With r2SCAN meta-GGA, we obtain for CaLaPt₂Ga₂ intermetallic (P3̄m1) a per-atom electron population of the occupied Ga(4s) states of 1.4, an occupied Ga 4s band centre relative to EF of -6.54 eV, a per-atom electron population of the occupied Ga(4p) states of 2.3 and an occupied Ga 4p band centre relative to EF of -2.64 eV.
With r2SCAN meta-GGA, we obtain for BaHCl (barium hydride chloride) (P4/nmm) a per-atom electron population of the occupied Ba(5p) states of 6.0, a barycentre of the filled part of the Ba 5p band referenced to the valence band edge Ev of -11.24 eV, a per-atom electron population of the occupied H(1s) states of 1.7, a barycentre of the filled part of the H 1s band referenced to the valence band edge Ev of -0.32 eV, a per-atom electron population of the occupied Cl(3p) states of 5.8 and a barycentre of the filled part of the Cl 3p band referenced to the valence band edge Ev of -2.45 eV.
Calculations on Zr₂Cu₂Zn₁₅ intermetallic (R3̄m) with r2SCAN meta-GGA yield a per-atom electron population of the occupied Zr(4d) states of 3.8, an occupied Zr 4d band centre relative to EF of -1.83 eV, a per-atom electron population of the occupied Cu(3d) states of 9.8, an occupied Cu 3d band centre relative to EF of -3.09 eV, a per-atom electron population of the occupied Zn(3d) states of 10 and an occupied Zn 3d band centre relative to EF of -7.85 eV.
With r2SCAN meta-GGA, we obtain for PdAs (palladium arsenide) (Pnma) a per-atom electron population of the occupied Pd(4d) states of 9.1, an occupied Pd 4d band centre relative to EF of -3.73 eV, a per-atom electron population of the occupied As(4s) states of 1.7, an occupied As 4s band centre relative to EF of -11.34 eV, a per-atom electron population of the occupied As(4p) states of 3.4 and an occupied As 4p band centre relative to EF of -4.00 eV.
Calculations on KCoMnS₃ (potassium cobalt manganese sulfide) (P2₁/m) with r2SCAN meta-GGA yield a per-atom electron population of the occupied S(3p) states of 4.9 and a barycentre of the filled part of the S 3p band referenced to the valence band edge Ev of -3.41 eV.
Calculations on Zr4Pt2In5 (P2/m) with r2SCAN meta-GGA yield a per-atom electron population of the occupied In(5p) states of 2.2 and an occupied In 5p band centre relative to EF of -3.00 eV.
With r2SCAN meta-GGA, we obtain for Ag₄BiP₁₀ (silver bismuth phosphide) (R3m) a per-atom electron population of the occupied Ag(4d) states of 9.8, an occupied Ag 4d band centre relative to EF of -5.05 eV, a per-atom electron population of the occupied Bi(6s) states of 1.9, an occupied Bi 6s band centre relative to EF of -11.52 eV, a per-atom electron population of the occupied Bi(6p) states of 2.9 and an occupied Bi 6p band centre relative to EF of -3.90 eV.
With r2SCAN meta-GGA, we obtain for SrCaGe4 (Immm) a per-atom electron population of the occupied Ge(4s) states of 1.5, an occupied Ge 4s band centre relative to EF of -8.53 eV, a per-atom electron population of the occupied Ge(4p) states of 3.1 and an occupied Ge 4p band centre relative to EF of -3.03 eV.
Calculations on BaY₄Si₃O₁₃ (P6₃) with r2SCAN meta-GGA yield a per-atom electron population of the occupied O(2p) states of 5.1 and a barycentre of the filled part of the O 2p band referenced to the valence band edge Ev of -2.37 eV.
Calculations on KSrMnI5 (C2/c) with r²SCAN+U+rVV10 yield a per-atom electron population of the occupied K(3p) states of 6.0, a barycentre of the filled part of the K 3p band referenced to the valence band edge Ev of -12.91 eV, a per-atom electron population of the occupied Mn(3d) states of 5.3, a barycentre of the filled part of the Mn 3d band referenced to the valence band edge Ev of -3.50 eV, a per-atom electron population of the occupied I(5p) states of 5.7 and a barycentre of the filled part of the I 5p band referenced to the valence band edge Ev of -1.16 eV.
Calculations on Mg₄RuPtSi₂ (magnesium ruthenium platinum silicide) (P6̄m2) with r2SCAN meta-GGA yield a per-atom electron population of the occupied Ru(4d) states of 7.9, an occupied Ru 4d band centre relative to EF of -2.16 eV, a per-atom electron population of the occupied Pt(5d) states of 9.2, an occupied Pt 5d band centre relative to EF of -4.51 eV, a per-atom electron population of the occupied Si(3p) states of 3.4 and an occupied Si 3p band centre relative to EF of -3.53 eV.
Calculations on Ba₆Pt₂NBr₃ (C2/m) with r²SCAN+rVV10 yield a per-atom electron population of the occupied Ba(5p) states of 5.9, an occupied Ba 5p band centre relative to EF of -14.32 eV, a per-atom electron population of the occupied Pt(5d) states of 9.5, an occupied Pt 5d band centre relative to EF of -3.26 eV, a per-atom electron population of the occupied N(2p) states of 4.7 and an occupied N 2p band centre relative to EF of -2.04 eV.
With r2SCAN meta-GGA, we obtain for MgTi₃ intermetallic (P6̄m2) a per-atom electron population of the occupied Ti(3d) states of 3.0 and an occupied Ti 3d band centre relative to EF of -1.22 eV.
Calculations on Nb₂MnFe₃ intermetallic (R3̄m) with r2SCAN meta-GGA yield a per-atom electron population of the occupied Nb(4d) states of 4.4, an occupied Nb 4d band centre relative to EF of -2.24 eV, a per-atom electron population of the occupied Mn(3d) states of 5.7, an occupied Mn 3d band centre relative to EF of -2.59 eV, a per-atom electron population of the occupied Fe(3d) states of 6.7 and an occupied Fe 3d band centre relative to EF of -2.74 eV.
With r2SCAN meta-GGA, we obtain for Sc₂VIr₅B₂ (scandium vanadium iridium boride) (P4/mbm) a per-atom electron population of the occupied Sc(3d) states of 1.8, an occupied Sc 3d band centre relative to EF of -3.40 eV, a per-atom electron population of the occupied V(3d) states of 3.8, an occupied V 3d band centre relative to EF of -2.63 eV, a per-atom electron population of the occupied Ir(5d) states of 7.9 and an occupied Ir 5d band centre relative to EF of -3.97 eV.
Calculations on AgInW₂O₈ (silver indium tungstate) (C2/c) with r2SCAN meta-GGA yield a per-atom electron population of the occupied W(5d) states of 3.0, a barycentre of the filled part of the W 5d band referenced to the valence band edge Ev of -5.28 eV, a per-atom electron population of the occupied O(2p) states of 4.8 and a barycentre of the filled part of the O 2p band referenced to the valence band edge Ev of -3.71 eV.
Calculations on ScPdPt₆ intermetallic (P4/mmm) with r2SCAN meta-GGA yield a per-atom electron population of the occupied Sc(3d) states of 1.8, an occupied Sc 3d band centre relative to EF of -3.23 eV, a per-atom electron population of the occupied Pd(4d) states of 9.3, an occupied Pd 4d band centre relative to EF of -2.58 eV, a per-atom electron population of the occupied Pt(5d) states of 8.9 and an occupied Pt 5d band centre relative to EF of -3.36 eV.
With r2SCAN meta-GGA, we obtain for InGa4 (I4/mmm) a per-atom electron population of the occupied Ga(4p) states of 2.0 and an occupied Ga 4p band centre relative to EF of -4.02 eV.
With r²SCAN+rVV10, we obtain for K3TbY2S6 (C2/m) a per-atom electron population of the occupied K(3p) states of 6.0, a barycentre of the filled part of the K 3p band referenced to the valence band edge Ev of -12.70 eV, a per-atom electron population of the occupied Tb(5d) states of 1.8, a per-atom electron population of the occupied Y(4d) states of 1.7, a per-atom electron population of the occupied S(3p) states of 4.9 and a barycentre of the filled part of the S 3p band referenced to the valence band edge Ev of -1.43 eV.
With r²SCAN+U, we obtain for LiBaPuO5 (C2/c) a per-atom electron population of the occupied O(2p) states of 4.7 and a barycentre of the filled part of the O 2p band referenced to the valence band edge Ev of -2.03 eV.
With r2SCAN meta-GGA, we obtain for Ag₂Au₈Sb (silver gold antimonide) (P4/mmm) a per-atom electron population of the occupied Ag(4d) states of 9.9, an occupied Ag 4d band centre relative to EF of -4.57 eV, a per-atom electron population of the occupied Au(5d) states of 9.8, an occupied Au 5d band centre relative to EF of -4.33 eV, a per-atom electron population of the occupied Sb(5s) states of 1.9 and an occupied Sb 5s band centre relative to EF of -9.42 eV.
Calculations on Nb₅SnGe₂ (niobium tin germanide) (I4/mcm) with r2SCAN meta-GGA yield a per-atom electron population of the occupied Nb(4d) states of 4.3, an occupied Nb 4d band centre relative to EF of -2.43 eV, a per-atom electron population of the occupied Sn(5s) states of 1.2, an occupied Sn 5s band centre relative to EF of -8.73 eV, a per-atom electron population of the occupied Sn(5p) states of 2.8 and an occupied Sn 5p band centre relative to EF of -3.47 eV.
Calculations on RaSrMnAmO₆ (F4̄3m) with r²SCAN+U yield a per-atom electron population of the occupied O(2p) states of 5.0 and a barycentre of the filled part of the O 2p band referenced to the valence band edge Ev of -3.03 eV.
With r2SCAN meta-GGA, we obtain for La₅RuIr₂ intermetallic (Cm) a per-atom electron population of the occupied Ir(5d) states of 8.0 and an occupied Ir 5d band centre relative to EF of -2.58 eV.
Calculations on Cs₃Sc₃ZrTe₈ (cesium scandium zirconium telluride) (R3̄m) with r²SCAN+rVV10 yield a per-atom electron population of the occupied Te(5p) states of 4.8 and a barycentre of the filled part of the Te 5p band referenced to the valence band edge Ev of -2.22 eV.
Calculations on Nb₁₀Ge₆P (P3̄1m) with r2SCAN meta-GGA yield a per-atom electron population of the occupied Nb(4d) states of 4.3, an occupied Nb 4d band centre relative to EF of -2.76 eV, a per-atom electron population of the occupied Ge(4s) states of 1.2, an occupied Ge 4s band centre relative to EF of -9.77 eV, a per-atom electron population of the occupied Ge(4p) states of 2.8 and an occupied Ge 4p band centre relative to EF of -3.80 eV.
With r²SCAN+rVV10, we obtain for ordered Sn₀.₂₅Ge₀.₇₅I₂ (R3̄m) a per-atom electron population of the occupied I(5p) states of 5.1 and a barycentre of the filled part of the I 5p band referenced to the valence band edge Ev of -2.24 eV.
With r2SCAN meta-GGA, we obtain for BaCu₂Ga intermetallic (P6₃/mmc) a per-atom electron population of the occupied Ba(5p) states of 6.0, an occupied Ba 5p band centre relative to EF of -14.11 eV, a per-atom electron population of the occupied Cu(3d) states of 9.8, an occupied Cu 3d band centre relative to EF of -3.13 eV, a per-atom electron population of the occupied Ga(4s) states of 1.4 and an occupied Ga 4s band centre relative to EF of -6.64 eV.
With r²SCAN+rVV10, we obtain for CsTl₂AcBr₆ (cesium thallium actinium bromide) (R3) a per-atom electron population of the occupied Ac(5f) states of 0.4, a barycentre of the filled part of the Ac 5f band referenced to the valence band edge Ev of -1.40 eV, a per-atom electron population of the occupied Br(4p) states of 5.4 and a barycentre of the filled part of the Br 4p band referenced to the valence band edge Ev of -1.55 eV.
Calculations on TiNiGa intermetallic (P6̄2m) with r2SCAN meta-GGA yield a per-atom electron population of the occupied Ti(3d) states of 2.9, an occupied Ti 3d band centre relative to EF of -2.17 eV, a per-atom electron population of the occupied Ni(3d) states of 8.8, an occupied Ni 3d band centre relative to EF of -2.54 eV, a per-atom electron population of the occupied Ga(4s) states of 1.2 and an occupied Ga 4s band centre relative to EF of -7.29 eV.
With r²SCAN+rVV10, we obtain for K₂CeS₃ (potassium cerium sulfide) (C2/m) a per-atom electron population of the occupied K(3p) states of 6.0, a barycentre of the filled part of the K 3p band referenced to the valence band edge Ev of -12.29 eV, a per-atom electron population of the occupied Ce(5d) states of 2.1, a per-atom electron population of the occupied Ce(4f) states of 1.0, a barycentre of the filled part of the Ce 4f band referenced to the valence band edge Ev of -0.35 eV and a per-atom electron population of the occupied S(3p) states of 4.8.
Calculations on ordered Hf₀.₅Zr₀.₅Ir₃ (P4/mmm) with r2SCAN meta-GGA yield a per-atom electron population of the occupied Hf(5d) states of 3.1, an occupied Hf 5d band centre relative to EF of -3.32 eV, a per-atom electron population of the occupied Zr(4d) states of 3.1, an occupied Zr 4d band centre relative to EF of -3.19 eV, a per-atom electron population of the occupied Ir(5d) states of 7.9 and an occupied Ir 5d band centre relative to EF of -3.02 eV.